{"compound": "palladium hafnium oxide (PdHfO3)", "space_group": "#148", "system": "(11-20) surface plane, film thickness 5.5 Å", "method": "DFT (PBEsol)", "remark": "doubtful: the cells may differ in a second way, such as a distortion that only some of them made, so their differences needn't come from the stated change", "ionization potential (IP) [eV]": 5.88}